Calculated properties

When C9H10N3O9Sm in P-1 is calculated with r2SCAN+rVV10, the nearest neighbours (C–C) is 1.38 Å and the nearest neighbours (Sm–O) is 2.31 Å.
We ran r2SCAN on LiNPPa in P4/nmm and found that its nearest neighbours (Pa–N) is 2.27 Å and its nearest neighbours (Li–P) is 2.51 Å.
When O2Pu2Se in P-3m1 is calculated with r2SCAN, the nearest neighbours (Pu–O) is 2.34 Å and the nearest neighbours (Pu–Se) is 3.05 Å.
When CaF5Tl in C2/c is calculated with r2SCAN, the nearest neighbours (Tl–F) is 2.07 Å and the nearest neighbours (Ca–F) is 2.20 Å.
When Be3Cs2Se4 in Ibam is calculated with r2SCAN, the nearest neighbours (Be–Se) is 2.27 Å and the nearest neighbours (Cs–Se) is 3.62 Å.
We ran r2SCAN+rVV10 on Se6Tl2U3 in C2/m and found that its nearest neighbours (U–Se) is 2.90 Å and its nearest neighbours (Tl–Se) is 3.29 Å.
When Fe5Li7O12 in C2 is calculated with r2SCAN+U, the nearest neighbours (Fe–O) is 1.87 Å and the nearest neighbours (Li–O) is 1.95 Å.
When C19H13ClN2 in P-1 is calculated with r2SCAN+rVV10, the nearest neighbours (C–H) is 1.08 Å, the nearest neighbours (C–N) is 1.16 Å, the nearest neighbours (C–C) is 1.39 Å and the nearest neighbours (C–Cl) is 1.74 Å.
We ran r2SCAN on RuSi2Zr2 in C2/m and found that its nearest neighbours (Ru–Si) is 2.34 Å and its nearest neighbours (Zr–Si) is 2.74 Å.
When AcCuOsO6 in P1 is calculated with r2SCAN, the nearest neighbours (Os–O) is 1.78 Å, the nearest neighbours (Cu–O) is 1.88 Å and the nearest neighbours (Ac–O) is 2.45 Å.
When AuS3SrY in P2_1/m is calculated with r2SCAN, the nearest neighbours (Au–S) is 2.52 Å, the nearest neighbours (Y–S) is 2.73 Å and the nearest neighbours (Sr–S) is 3.01 Å.
When HfIr4Y3 in P4/mmm is calculated with r2SCAN, the nearest neighbours (Hf–Ir) is 2.79 Å and the nearest neighbours (Y–Ir) is 2.93 Å.
We ran r2SCAN on KSr2BiF8 in I4/mmm and found that its nearest neighbours (Bi–F) is 2.39 Å, its nearest neighbours (Sr–F) is 2.51 Å and its nearest neighbours (K–F) is 2.64 Å.
We ran r2SCAN on Au2Sn4Y3 in C2/m and found that its nearest neighbours (Au–Sn) is 2.68 Å, its nearest neighbours (Y–Au) is 3.00 Å and its nearest neighbours (Y–Sn) is 3.13 Å.
When O7Ti3Tl2 in P2_1/m is calculated with r2SCAN, the nearest neighbours (Ti–O) is 1.76 Å and the nearest neighbours (Tl–O) is 2.60 Å.
We ran r2SCAN on SrMgAu in P-62m and found that its nearest neighbours (Mg–Au) is 2.88 Å and its nearest neighbours (Sr–Au) is 3.25 Å.